DFT results

At the HLE17 level, InSb3S2Te4 (Pm) shows a calculated band gap of 0.63 eV.
At the PBEsol level, the Sc-Pd-Ag compound ScPdAg (Cmcm) shows a calculated band gap of 0.00 eV.
According to HSE06, the (110) facet of Ta-Fe-Al compound TaFe₄Al₃ (P4/mmm) (film 8.3 angstroms in thickness) has a calculated band gap of 0.00 eV.
At the HISS+SOC level, a (100)-oriented layered perovskite distrontium ruthenate surface (I4/mmm) (film 7.7 angstroms in thickness) (remark: doubtful) shows a calculated band gap of 0.97 eV.
According to PBEsol, the (001) facet of Ru-Al compound RuAl₁₂ (Im3̄) (film 7.5 angstroms in thickness) has a calculated band gap of 0.00 eV.
At the HSE06 level, the (110) facet of Sc-Hf-Zn compound ScHfZn₂ (P4/mmm) (film 4.6 angstroms in thickness) shows a calculated band gap of 0.00 eV.
According to PBEsol, the zirconium titanium nickel silicide ZrTiNi₂Si₂ (Amm2) has a calculated band gap of 0.00 eV.
At the HSE06 level, a (112̄0)-oriented B₄P₃As surface (P3m1) (film 8.1 angstroms in thickness) shows a calculated band gap of 1.77 eV.